Computed values

[RPBE] Ni2Al3 (P-3m1), vacancy-titanium pair (V_{Ni}–Ti_{i}), in a hole beside the vacant site (remark: not checked against measurements): formation energy referenced to Ti substituting for Ni = -0.83 eV, ΔEf relative to the most stable Ti site (Ni-rich limit set by E_f = 0 for a native defect) = 1.32 eV, ΔEf relative to the most stable Ti site (Al-rich limit set by E_f = 0 for a native defect) = 0.43 eV, formation energy above that of the most favorable Ti site, for chemical potentials at the middle of their allowed range = 0.87 eV